1. an O vacancy in a stack of amorphous SiO2 between TiN(001) electrodes with 1.7 more O per nm², 6.2 Å from the electrode's outer plane at interface 2, in the amorphous SiO2, at a site bonded to 2 Si, 8.6×10¹³ per cm²: LAK (remark: one site in one model) defect charge state in electronic equilibrium with the electrode 0.00 e, defect-to-electrode electron transfer (Bader charge analysis) 0.00
2. Cl on O's site in a stack of monoclinic HfO2(010) between TiN(001) electrodes with 3.7 more O per nm², 10.2 Å from the electrode's outer plane at interface 1, in the monoclinic HfO2, at a site bonded to 3 Hf, 9.4×10¹³ per cm²: LAK (remark: one site in one model) defect charge state in electronic equilibrium with the electrode 1 e, defect-to-electrode electron transfer (Bader charge analysis) 0.63, net atomic charge of Cl from Bader analysis -0.71 e